DFT results

Task: estimate the PBEsol on HSE06 geometries result for F_{O}-N_{O} in HfSiO4 (space group I41/amd, no. 141) (charge +1, spin 1/2, about Cs symmetry, nucleus: O with 1 Si at 1.62 Å and 2 Hf at 2.12 to 2.27 Å, 2.85 Å from the atom with the most spin, mean of 2 alike).
Answer: ¹⁷O hyperfine coupling (A_xx + A_yy + A_zz)/3 -1.17 MHz, ¹⁷O anisotropic HFCC A_aniso (A∥ = A_iso + 2A_aniso) -3.26 MHz, ¹⁷O quadrupole coupling constant -2.51 MHz and Voronoi spin population of the atom 0.018 electrons

Task: estimate the DD-PBE0 on HSE06 geometries result for Sc on Hf's site next to interstitial Cu in monoclinic HfO2 (space group P21/c) (charge -1, spin 1/2, about C1 symmetry, nucleus: O with 1 Cu at 1.94 Å, 2 Hf at 2.09 to 2.13 Å and 1 Sc at 2.14 Å, 1.94 Å from the atom with the most spin) (remark: this charge is never the stable one).
Answer: ¹⁷O hyperfine coupling (A_xx + A_yy + A_zz)/3 -24.4 MHz, ¹⁷O anisotropic HFCC A_aniso (A∥ = A_iso + 2A_aniso) -11.3 MHz, ¹⁷O quadrupole coupling constant -2.20 MHz and Voronoi spin population of the atom 0.068 electrons

Task: estimate the PBEsol on HSE06 geometries result for Ir_{Zr} in monoclinic ZrO2 (charge 0, spin 1/2, about C1 symmetry, nucleus: O with 3 Zr at 2.08 to 2.15 Å, 2.77 Å from the atom with the most spin).
Answer: ¹⁷O hyperfine coupling (A_xx + A_yy + A_zz)/3 -14.7 MHz, ¹⁷O anisotropic HFCC A_aniso (A∥ = A_iso + 2A_aniso) -7.58 MHz, ¹⁷O quadrupole coupling constant 1.02 MHz and Voronoi spin population of the atom 0.053 electrons

Q: What does HSE give for Pd_{Ti} in rutile (TiO2) (charge +2, spin 1, about Cs symmetry, nucleus: O with 3 Ti at 1.93 to 2.10 Å, 2.69 Å from the atom with the most spin) (remark: a lower, rearranged state exists)?
A: The ¹⁷O hyperfine coupling (A_xx + A_yy + A_zz)/3 is -6.69 MHz, the ¹⁷O anisotropic HFCC A_aniso (A∥ = A_iso + 2A_aniso) is 3.27 MHz, the ¹⁷O quadrupole coupling constant is -1.89 MHz, the η_Q is 0.84, the Voronoi spin population of the atom is 0.071 electrons and the s-projected spin magnetization within the atom's PAW sphere is 0.002 electrons.

Q: What does r²SCAN on HSE06 geometries give for Ir_{i} in alpha-quartz SiO2 (charge 0, spin 1/2, about C1 symmetry, nucleus: O with 2 Si at 1.61 to 1.62 Å, 3.37 Å from the atom with the most spin) (remark: in a test radical the isotropic part was over 25% off the all-electron value)?
A: The ¹⁷O hyperfine coupling (A_xx + A_yy + A_zz)/3 is -3.16 MHz and the ¹⁷O anisotropic HFCC A_aniso (A∥ = A_iso + 2A_aniso) is -1.40 MHz.

Q: What does DD-PBE0 on HSE06 geometries give for C on O's site next to interstitial H in bixbyite In2O3 (space group Ia-3) (charge 0, spin 1/2, about C1 symmetry, nucleus: O with 4 In at 2.15 to 2.24 Å, 2.94 Å from the atom with the most spin) (remark: this charge is never the stable one)?
A: The ¹⁷O hyperfine coupling (A_xx + A_yy + A_zz)/3 is -38.0 MHz, the ¹⁷O anisotropic HFCC A_aniso (A∥ = A_iso + 2A_aniso) is -14.7 MHz, the ¹⁷O quadrupole coupling constant is -1.27 MHz and the Voronoi spin population of the atom is 0.088 electrons.

Task: estimate the r²SCAN on HSE06 geometries result for Zr on Y's site next to Zr on Y's site in cubic Y2O3 (space group Ia-3) (charge -1, spin 1/2, on the Y site with 6 O at a mean 2.28 Å and the Y site with 6 O at a mean 2.28 Å, about C1 symmetry, nucleus: O with 4 Y at 2.23 to 2.31 Å, 4.07 Å from the atom with the most spin) (remark: in a test radical the isotropic part was over 25% off the all-electron value).
Answer: ¹⁷O hyperfine coupling (A_xx + A_yy + A_zz)/3 -10.0 MHz and ¹⁷O anisotropic HFCC A_aniso (A∥ = A_iso + 2A_aniso) -2.46 MHz

Task: estimate the r²SCAN on HSE06 geometries result for C on O's site next to Y on Al's site in alpha-Al2O3 (space group R-3c) (charge +3, spin 1/2, about C1 symmetry, nucleus: O with 4 Al at 1.84 to 2.00 Å, 2.57 Å from the atom with the most spin) (remark: in a test radical the isotropic part was over 25% off the all-electron value).
Answer: ¹⁷O hyperfine coupling (A_xx + A_yy + A_zz)/3 -10.8 MHz and ¹⁷O anisotropic HFCC A_aniso (A∥ = A_iso + 2A_aniso) -5.92 MHz

Q: What does r²SCAN on HSE06 geometries give for Sc_{Mg}-H_{i} in rock-salt MgO (charge +1, spin 1/2, about C3v symmetry, nucleus: O with 1 H at 1.74 Å and 6 Mg at 2.09 to 2.19 Å, 1.74 Å from the atom with the most spin) (remark: this charge is never the stable one; in a test radical the isotropic part was over 25% off the all-electron value)?
A: The ¹⁷O hyperfine coupling (A_xx + A_yy + A_zz)/3 is -112 MHz and the ¹⁷O anisotropic HFCC A_aniso (A∥ = A_iso + 2A_aniso) is -27.8 MHz.

Task: estimate the r²SCAN on HSE06 geometries result for Sb_{Hf} in HfZrO4 (space group Pc, no. 7) (polar orthorhombic phase, Hf and Zr in alternate (001) planes, charge 0, spin 1/2, about C1 symmetry, nucleus: O with 1 Hf at 2.06 Å and 2 Zr at 2.06 to 2.18 Å, 2.59 Å from the atom with the most spin) (remark: this charge is never the stable one; in a test radical the isotropic part was over 25% off the all-electron value).
Answer: ¹⁷O hyperfine coupling (A_xx + A_yy + A_zz)/3 -35.1 MHz and ¹⁷O anisotropic HFCC A_aniso (A∥ = A_iso + 2A_aniso) -5.45 MHz

Task: estimate the PBEsol on HSE06 geometries result for Re_{Ti} in tetragonal SrTiO3 (charge +2, spin 1/2, about C1 symmetry, nucleus: O with 1 Re at 1.96 Å, 1 Ti at 1.99 Å and 2 Sr at 2.73 to 2.80 Å, 1.96 Å from the atom with the most spin) (remark: some of the distortion may be the host's own).
Answer: ¹⁷O hyperfine coupling (A_xx + A_yy + A_zz)/3 1.21 MHz, ¹⁷O anisotropic HFCC A_aniso (A∥ = A_iso + 2A_aniso) -6.67 MHz, ¹⁷O quadrupole coupling constant -2.35 MHz and Voronoi spin population of the atom 0.053 electrons

Q: What does DD-PBE0 on HSE06 geometries give for Au_{Ga} in InGaZnO4 (space group P2/m, no. 10) (Ga and Zn ordered in rows, charge -1, spin 1/2, about Cs symmetry, nucleus: O with 1 Ga at 1.82 Å, 2 Zn at 1.92 to 2.12 Å and 1 Au at 2.26 Å, 2.26 Å from the atom with the most spin, mean of 2 alike)?
A: The ¹⁷O hyperfine coupling (A_xx + A_yy + A_zz)/3 is -50.4 MHz, the ¹⁷O anisotropic HFCC A_aniso (A∥ = A_iso + 2A_aniso) is -16.2 MHz, the ¹⁷O quadrupole coupling constant is 3.29 MHz and the Voronoi spin population of the atom is 0.094 electrons.

Task: estimate the DD-PBE0 on HSE06 geometries result for Na_{Zn}-V_{O} in wurtzite ZnO (charge 0, spin 1/2, about Cs symmetry, nucleus: O with 4 Zn at 1.93 to 2.01 Å, 4.6 Å from the atom with the most spin) (remark: this charge is never the stable one).
Answer: ¹⁷O hyperfine coupling (A_xx + A_yy + A_zz)/3 -14.6 MHz, ¹⁷O anisotropic HFCC A_aniso (A∥ = A_iso + 2A_aniso) -3.51 MHz, ¹⁷O quadrupole coupling constant -1.00 MHz and Voronoi spin population of the atom 0.021 electrons

Task: estimate the r²SCAN on HSE06 geometries result for La_{Zr}-N_{O} in zircon-type ZrSiO4 (charge 0, spin 1, about Cs symmetry, nucleus: O with 1 Si at 1.61 Å, 1 Zr at 2.16 Å and 1 La at 2.34 Å, 2.76 Å from the atom with the most spin) (remark: the ground state is unsure; in a test radical the isotropic part was over 25% off the all-electron value).
Answer: ¹⁷O hyperfine coupling (A_xx + A_yy + A_zz)/3 -1.22 MHz and ¹⁷O anisotropic HFCC A_aniso (A∥ = A_iso + 2A_aniso) -1.17 MHz

Task: estimate the HSE result for F_{O}-Y_{Ge} in α-quartz GeO2 (charge -1, spin 1/2, about C1 symmetry, nucleus: O with 2 Ge at 1.74 to 1.77 Å, 1.77 Å from the atom with the most spin) (remark: this charge is never the stable one).
Answer: ¹⁷O hyperfine coupling (A_xx + A_yy + A_zz)/3 -33.1 MHz, ¹⁷O anisotropic HFCC A_aniso (A∥ = A_iso + 2A_aniso) -11.0 MHz, ¹⁷O quadrupole coupling constant -7.42 MHz, η_Q 0.61, Voronoi spin population of the atom 0.062 electrons and s-projected spin magnetization within the atom's PAW sphere 0.004 electrons

Task: estimate the r²SCAN on HSE06 geometries result for Hf_{La}-Zr_{La} in hexagonal La2O3 (charge +1, spin 1/2, about Cs symmetry, nucleus: O with 1 Zr at 2.05 Å and 3 La at 2.44 to 2.80 Å, part of the defect, 2.05 Å from the atom with the most spin) (remark: this charge is never the stable one; in a test radical the isotropic part was over 25% off the all-electron value).
Answer: ¹⁷O hyperfine coupling (A_xx + A_yy + A_zz)/3 -10.6 MHz and ¹⁷O anisotropic HFCC A_aniso (A∥ = A_iso + 2A_aniso) -1.55 MHz

Task: estimate the HSE result for Li_{Ga} in beta-Ga2O3 (charge -1, spin 1/2, on the Ga site with 4 O at a mean 1.84 Å, about Cs symmetry, nucleus: O with 2 Ga at 1.78 to 1.84 Å and 1 Li at 1.83 Å, 2.94 Å from the atom with the most spin, mean of 2 alike).
Answer: ¹⁷O hyperfine coupling (A_xx + A_yy + A_zz)/3 -3.06 MHz, ¹⁷O anisotropic HFCC A_aniso (A∥ = A_iso + 2A_aniso) -3.38 MHz, ¹⁷O quadrupole coupling constant -5.82 MHz, η_Q 0.66, Voronoi spin population of the atom 0.018 electrons and s-projected spin magnetization within the atom's PAW sphere 0.001 electrons

Task: estimate the HSE result for vanadium (V, which isn't a vacancy) on Si's site in Si2N2O (space group Cmc21) (charge 0, spin 1/2, about C1 symmetry, nucleus: O with 1 Si at 1.62 Å and 1 V at 1.75 Å, 1.75 Å from the atom with the most spin).
Answer: ¹⁷O hyperfine coupling (A_xx + A_yy + A_zz)/3 5.67 MHz, ¹⁷O anisotropic HFCC A_aniso (A∥ = A_iso + 2A_aniso) -3.43 MHz, ¹⁷O quadrupole coupling constant -3.06 MHz, η_Q 0.30, Voronoi spin population of the atom 0.007 electrons and s-projected spin magnetization within the atom's PAW sphere -0.001 electrons